{"formula": "Si-I", "case": "substitutional Al neighboring O at an interstitial site (Al_Si–O_i), charge 0, spin 1/2, about Cs symmetry, nucleus: Si with 3 Si at 2.31 to 2.34 Å and 1 Al at 2.55 Å, with the most spin", "xc": "DD-PBE0 on HSE06 geometries", "remark": "this charge is never the stable one; probably depends on the cell's size; sensitive to the k-mesh; the isotropic part lacks core polarization", "²⁹Si Fermi contact term [MHz]": -28.2, "A_dip(²⁹Si) (A∥ = A_iso + 2A_dip) [MHz]": -28.3}